subsurface interstitial H under the Al/Ru-terminated RuAl(110) surface, the most weakly bound atom of an adsorbed layer of 10.5 H atoms/nm² (8 per cell), with the others left on the surface, most stable site 2.15 to 4.3 Å deep; rev-vdW-DF2; vertical position of H above the clean surface's outermost atoms: -3.61 angstrom; shortest H–Ru distance: 1.67 angstrom; shortest H–Al distance: 1.84 angstrom; distance from H to its nearest H neighbor in the adlayer: 5.24 angstrom; net charge on hydrogen (Bader partitioning): -0.50 e
subsurface H interstitial at the Si-terminated ZrSi₂(021) surface, axes c < a < b, the most weakly bound atom of an adsorbed layer of 9.8 H atoms/nm² (6 per cell), with the others left on the surface, most stable site up to 2.58 Å deep; rev-vdW-DF2; vertical position of H above the clean surface's outermost atoms: -2.93 angstrom; shortest H–Si distance: 1.80 angstrom; shortest H–Zr distance: 1.98 angstrom; distance from H to its nearest H neighbor in the adlayer: 4.03 angstrom; net charge on hydrogen (Bader partitioning): -0.55 e
hydrogen replacing one aluminum atom in the outermost layer of the (110) surface of RhAl terminated by aluminum and rhodium, H sits at the side of the vacancy, whose formation is included; rev-vdW-DF2; vertical position of H above the clean surface's outermost atoms: 0.52 angstrom; deviation of the hydrogen atom from the regular lattice position: 1.57 angstrom; shortest H–Rh distance: 1.77 angstrom; net charge on hydrogen (Bader partitioning): -0.16 e; maximum host-atom displacement: 0.09 angstrom